Calculated properties

monoclinic B₂SiGe₃P₂ in No. 5
functional: DFT-PBEsol
directionally averaged hole effective mass (harmonic mean): 0.239 m_e
Voigt–Reuss–Hill shear modulus: 85.36 GPa
E_VRH: 203.8 GPa
largest normal-mode wavenumber at the simulation cell's Brillouin-zone center: 727.2 cm^-1
mixing energy relative to BSi₂P and BGe₂P in the I4̄2d structure: 1.297 meV atom⁻¹
Poisson's ratio (Hill): 0.194

orthorhombic magnesium gallate in No. 63
functional: AM05
remark: doubtful
directionally averaged hole effective mass (harmonic mean): 1.623 m_e

orthorhombic MgPb₄Se₂S₃ in No. 44
functional: DFT-PBEsol
directionally averaged hole effective mass (harmonic mean): 0.249 m_e
largest normal-mode wavenumber at the simulation cell's Brillouin-zone center: 255.8 cm^-1

monoclinic BaIn₂O₄ in No. 11
functional: hybrid DFT (HSE06)
remark: doubtful
directionally averaged hole effective mass (harmonic mean): 1.432 m_e

triclinic AgCuZnSiTe₂Se₂ in No. 1
functional: HISS
directionally averaged hole effective mass (harmonic mean): 0.368 m_e
Voigt–Reuss–Hill shear modulus: 23.72 GPa
E_VRH: 62.27 GPa
largest normal-mode wavenumber at the simulation cell's Brillouin-zone center: 401.0 cm^-1
mixing energy relative to AgCuZnSiSe₄ and AgCuZnSiTe₄ in the I4̄ structure: 13.52 meV atom⁻¹
Poisson's ratio (Hill): 0.313

Cd2HgBeS4 in Pmm2
functional: DFT-PBEsol
remark: doubtful
directionally averaged hole effective mass (harmonic mean): 0.351 m_e

orthorhombic CdBe₃S₃Se in No. 25
functional: HLE17
directionally averaged hole effective mass (harmonic mean): 0.670 m_e

Cd3Zn2SeTe4 in I-4m2
functional: SG4
directionally averaged hole effective mass (harmonic mean): 0.161 m_e
Voigt–Reuss–Hill shear modulus: 16.33 GPa
E_VRH: 43.85 GPa
c11: 72.67 GPa
c12: 27.20 GPa

RbLuTe2 in P63/mmc
functional: DFT (r2SCAN)
directionally averaged hole effective mass (harmonic mean): 0.398 m_e

monoclinic GeAlGaO₄ in No. 9
functional: r²SCAN+rVV10
directionally averaged hole effective mass (harmonic mean): 1.989 m_e
mixing energy relative to GeGa₂O₄ and GeAl₂O₄ in the Ama2 structure: 2.709 meV atom⁻¹

CsRbO2 in Imm2
functional: DFT (LDA)
directionally averaged hole effective mass (harmonic mean): 1.498 m_e

CdInGaSe2Te2 in C2
functional: optB88-vdW
directionally averaged hole effective mass (harmonic mean): 0.194 m_e
mixing energy relative to CdGa₂Se₂Te₂ and CdIn₂Se₂Te₂ in the C2 structure: 2.030 meV atom⁻¹